DFT results

| Compound | System | Theory | Remark | In 3d initial-state CLS (binding-energy scale, perfect-crystal reference) of one atom at a distance of 2.4 Å from the defect centre [eV] | In 3d initial-state CLS (binding-energy scale, perfect-crystal reference) of one atom at a distance of 2.6 Å from the defect centre [eV] | Initial-state In 3d core-level binding-energy shift relative to the perfect crystal (single atom 2.8 Å from the defect center, lower value of the 2 inequivalent sites at that distance) [eV] | In 3d BE shift vs. defect-free bulk in the initial-state approximation (single atom 2.8 Å from the defect centre, higher-valued of 2 environments at this distance) [eV] | In 3d initial-state CLS (binding-energy scale, perfect-crystal reference) of one atom at a distance of 2.9 Å from the defect centre [eV] | In 3d initial-state CLS (binding-energy scale, perfect-crystal reference) of one atom at a distance of 3.1 Å from the defect centre [eV] |
|---|---|---|---|---|---|---|---|---|---|
| bixbyite In2O3 | interstitial O (O(i)), in the q = +2 charge state | DFT (r2SCAN) | such values missed their lab check, which had only other elements | 1.08 | 1.11 | 0.70 | 0.82 | 0.71 | 0.93 |